First-principles data

Calculations on V2CrCoIr2Al2 (space group P-4m2) with r²SCAN yield a states at Fermi level with spin-orbit coupling of 0.38 per eV per atom and a cohesive energy with spin-orbit coupling of 5.29 eV/atom. Calculations on hexagonal Mn4NiAuN2 (space group P-6m2, no. 187) with r²SCAN yield a net moment of 0.00 μB/atom. With r²SCAN, we obtain for trigonal La6Ag2Zn (space group P-3m1, no. 164) a mean Bader basin volume (La) of 29.7 Å³, a mean Bader basin volume (Ag) of 33.7 Å³ and a mean Bader basin volume (Zn) of 29.0 Å³. Calculations on NiAs-type CoS with r²SCAN yield an electrons per atom (filled shells, Co 3d) of 7.7, a band centre from the Fermi level (filled shells, Co 3d) of -1.99 eV, an electrons per atom (filled shells, S 3p) of 4.7 and a band centre from the Fermi level (filled shells, S 3p) of -4.99 eV.